Calculated properties

silanol-terminated SiO2 (α-cristobalite, (101) face) with 4.9 single ≡Si–OH sites per nm², C atom (in C4H11N2Sb; bonded to 2 H and N) of the adsorbed product of the step O-Sb(NMe2)2* + H → O-Sb(NMe2)(NMeCH2)* + H2 (earlier: Sb(NMe2)3 binds at O-H and loses NMe2 as HNMe2), at a coverage of 0.61/nm² | r²SCAN ΔSCF on r²SCAN+rVV10 geometries (remark: not checked against measurements; the product may have lower forms; less sure, as electrons probably drifted into a level that the hole pulls down; about the mean of a spin-split line) | core-level C 1s binding-energy shift (relative to C bonded to 3 H and N in gaseous Sb(NMe2)3) -0.72 eV | final-state (screening) part of the C 1s shift (relative to C bonded to 3 H and N in gaseous Sb(NMe2)3) -1.40 eV